First-principles data

With rev-vdW-DF2//r2SCAN+rVV10, we obtain for the reaction Mo(CO)6 → Mo(CO)5* + CO at a full inhibitor layer of acetylacetone (enol) (bound by Hacac + OH* → C5H7O2* + H2O; 3.6 per nm²), less one molecule per cell, on amorphous Al2O3 with 7.2 OH per nm² (1.11 nm² cell) (remark: not checked against measurements; one patch of a glass that a learned potential made; the slab has a lower form) a transition-state energy (relative to the separated reactants) of 1.45 eV, an activation barrier (from the adsorbed state) of 1.83 eV, a reaction energy (from the separated reactants to the adsorbed products) of 1.24 eV and a reaction energy (from the separated reactants to the separated products) of 1.01 eV.
With optB88-vdW//r2SCAN+rVV10, we obtain for the reaction O-H* + Ru(EtCp)2 → O-Ru(EtCp)* + EtCpH (Ru(EtCp)2 = bis(ethylcyclopentadienyl)ruthenium) at a full inhibitor layer of butyl(dimethylamino)dimethylsilane (bound by SiMe2(nBu)(NMe2) + H* → SiC6H15* + C2H7N; 0.7 per nm²) on methylated amorphous SiO2 as a model for SiOCH, with 2.8 Si–CH3 nm⁻² and 1.4 OH nm⁻² (lateral cell area: 1.45 nm²) (remark: not checked against measurements; one patch of a glass that a learned potential made; the slab may have a lower form) a transition-state energy (relative to the separated reactants) of 1.59 eV, an activation barrier (from the adsorbed state) of 2.49 eV, a shift of the transition-state energy by the inhibitor (inhibited less uninhibited surface, each at its best site) of 0.78 eV, a reaction energy (from the separated reactants to the adsorbed products) of 0.71 eV and a reaction energy (from the separated reactants to the separated products) of 2.43 eV.
With rev-vdW-DF2//r2SCAN+rVV10, we obtain for the reaction Hf(NEtMe)4 → Hf(NEtMe)3* + NEtMe* (Hf(NEtMe)4 = tetrakis(ethylmethylamido)hafnium) at a full inhibitor layer of acetylacetone (enol) (bound by Hacac → C5H7O2* + ½ H2; 2.5 per nm²) on clean Ru(0001) surface (lateral cell area: 1.57 nm²) (remark: not checked against measurements; the inhibitors move aside, over an unknown barrier) a transition-state energy (relative to the separated reactants) of 1.01 eV, an activation barrier (from the adsorbed state) of 2.00 eV, a shift of the transition-state energy by the inhibitor (inhibited less uninhibited surface, each at its best site) of 3.32 eV and a reaction energy (from the separated reactants to the adsorbed products) of -0.87 eV.
Calculations on the reaction N-H* + HfCp(NMe2)3 → N-Hf(C5H5)(NMe2)2* + HNMe2 (HfCp(NMe2)3 = (cyclopentadienyl)tris(dimethylamido)hafnium) at a full inhibitor layer of pivalic acid (bound by tBuCOOH + NH2* → C5H9O2* + NH3; 3.4 per nm²), less one molecule per cell, on a-Si3N4 surface bearing 4.3 NH2 groups and 4.3 NH groups per nm² (lateral cell area: 1.16 nm²) with optB88-vdW//r2SCAN+rVV10 (remark: not checked against measurements; from a constrained structure, not a true saddle; its edge-sharing tetrahedra may be unusually reactive; one patch of a glass that a learned potential made; the slab has a lower form) yield a transition-state energy (relative to the separated reactants) of 2.84 eV, an activation barrier (from the adsorbed state) of 3.99 eV and a shift of the transition-state energy by the inhibitor (inhibited less uninhibited surface, each at its best site) of 3.45 eV.
With rev-vdW-DF2//r2SCAN+rVV10, we obtain for the reaction O-H* + Hf(NMe2)4 → O-Hf(NMe2)3* + HNMe2 (Hf(NMe2)4 = tetrakis(dimethylamido)hafnium) at a full inhibitor layer of benzenethiol (bound by PhSH + OH* → C6H5S* + H2O; 4.2 per nm²) on amorphous HfO2 with 6.7 OH per nm² (1.19 nm² cell) (remark: not checked against measurements; from a constrained structure, not a true saddle; one patch of a glass that a learned potential made) a transition-state energy (relative to the separated reactants) of 2.47 eV, an activation barrier (from the adsorbed state) of 3.16 eV and a shift of the transition-state energy by the inhibitor (inhibited less uninhibited surface, each at its best site) of 4.14 eV.
Calculations on the reaction MoO2(acac)2 → MoO(acac)2* + O* (MoO2(acac)2 = bis(acetylacetonato)dioxomolybdenum) on clean W(110) surface (lateral cell area: 1.48 nm²) with optB88-vdW//r2SCAN+rVV10 (remark: r2SCAN+rVV10 missed its lab check on barriers; a higher saddle may lie on the way; other bonds change too; the saddle may be that of another motion) yield a transition-state energy (relative to the separated reactants) of -5.46 eV and a largest barrier from a minimum on the path itself of 0.06 eV.